{"compound": "gaseous TiOBr2", "system": "name: dibromooxotitanium", "method": "ωB97M-V//ωB97X-D3(BJ)", "remark": "not checked against measurements; unsure, as CCSD(T) disagrees", "vertical detachment energy of the anion [eV]": 3.09}
{"compound": "VRh3", "space_group": "Pm-3m", "method": "r2SCAN + spin-orbit coupling", "remark": "not checked against measurements", "(ħω_p)² [eV²]": 31.3}
{"compound": "breakdown of Al(C2H5)2Cl already adsorbed on Al/Sc-terminated Al3Sc(111) into Al(C2H5)Cl* and C2H5*", "method": "rev-vdW-DF2", "TS Al···C distance (bond cleavage) [Å]": 2.42, "magnitude of the imaginary frequency at the transition state in the rigid-slab approximation [cm-1]": 143, "q_ads(TS), net Bader charge [e]": -1.05, "zero-point energy correction to the forward activation energy [eV]": -0.01}
{"compound": "elementary step *SiN → *N + *Si on the Al-terminated (110) surface of Al3Ta", "method": "RPBE//rev-vdW-DF2", "remark": "not checked against measurements", "reaction energy with each species adsorbed separately [eV]": 0.82}